Calculated properties

rev-vdW-DF2 run on orthorhombic LaTe2S in #63 finished: ΔE_f = -1.34 eV atom⁻¹
r2SCAN meta-GGA run on Y4Cu5Ge3 in P-6m2 finished: B_0 = 95 GPa
DD-r2SCANH with spin-orbit coupling run on orthorhombic NaLaTiO4 in #40 finished: calculated E_g = 7.04 eV
HSE06 hybrid DFT run on trigonal HgSb2O6 in #162 finished: calculated E_g = 2.17 eV